Sn2TiHfS8 in No. 12 was studied in DFT (PBEsol), where its formation energy equals -0.9 eV/atom.

ilmenite-type SnMnO3 in No. 148 was studied in AM05, where its theoretical gap between filled and empty levels equals 0.077 eV.